Calculated properties

tetragonal ordered AlP₀.₅Sb₀.₅ (#115)
functional: PET-OMAD-S (machine-learned potential)
remark: without LO-TO splitting
highest zone-center phonon frequency: 386 cm-1